crystal	symmetry	method	result
Ca3 N2 Si2	#11	r²SCAN	nearest neighbours (Si–N) 1.73 Å; nearest neighbours (Si–Si) 2.30 Å; nearest neighbours (Ca–N) 2.35 Å
Ba4 Li1 Tl3	#166	r²SCAN	nearest neighbours (Ba–Tl) 3.64 Å; nearest neighbours (Li–Ba) 3.75 Å
Mn1 Pd1 Se4 Ti1	#8	r²SCAN	nearest neighbours (Ti–Se) 2.42 Å; nearest neighbours (Mn–Se) 2.56 Å; nearest neighbours (Pd–Se) 2.57 Å
Rb2Cd2SbP	P-6m2	r2SCAN+rVV10	nearest neighbours (Cd–P) 2.68 Å; nearest neighbours (Cd–Sb) 2.68 Å; nearest neighbours (Rb–P) 3.69 Å
Bi8 S9	#166	r2SCAN+rVV10	nearest neighbours (Bi–S) 2.73 Å; nearest neighbours (Bi–Bi) 3.00 Å
CaPtBi	Pnma	r²SCAN	nearest neighbours (Pt–Bi) 2.76 Å; nearest neighbours (Ca–Pt) 3.14 Å
BaCeW2N6	Amm2	r²SCAN	nearest neighbours (W–N) 1.78 Å; nearest neighbours (Ce–N) 2.29 Å; nearest neighbours (Ba–N) 2.71 Å
Pb5SnSe6	C2/m	r2SCAN+rVV10	nearest neighbours (Sn–Se) 3.02 Å; nearest neighbours (Pb–Se) 3.06 Å
Bi1 La1 Te1 Y1	#160	r2SCAN+rVV10	nearest neighbours (Y–Bi) 3.12 Å; nearest neighbours (Y–Te) 3.14 Å; nearest neighbours (La–Bi) 3.24 Å
In5 Ir2 Mg4	#10	r²SCAN	nearest neighbours (Mg–Ir) 2.66 Å; nearest neighbours (Ir–In) 2.71 Å; nearest neighbours (In–In) 3.05 Å
Co6 V7	#166	r²SCAN	nearest neighbours (V–V) 2.23 Å; nearest neighbours (Co–Co) 2.29 Å; nearest neighbours (V–Co) 2.32 Å
Pa1 S8 Tl3 U3	#166	r2SCAN+rVV10	nearest neighbours (Pa–S) 2.75 Å; nearest neighbours (U–S) 2.80 Å; nearest neighbours (Tl–S) 3.23 Å
Cr2 Ir3 Mg1	#123	r²SCAN	nearest neighbours (Cr–Ir) 2.59 Å; nearest neighbours (Mg–Ir) 2.77 Å
C10H11ClCuN4O	#2	r2SCAN+rVV10	nearest neighbours (O–H) 0.99 Å; nearest neighbours (C–H) 1.08 Å; nearest neighbours (C–N) 1.29 Å; nearest neighbours (N–N) 1.34 Å; nearest neighbours (Cu–N) 1.95 Å; nearest neighbours (H–Cl) 2.09 Å
Hf2 Ir3 Ti1	#71	r²SCAN	nearest neighbours (Ti–Ir) 2.59 Å; nearest neighbours (Hf–Ir) 2.74 Å
Cs5PbS4	Pmmn	r2SCAN+rVV10	nearest neighbours (Pb–S) 2.70 Å; nearest neighbours (Cs–S) 3.40 Å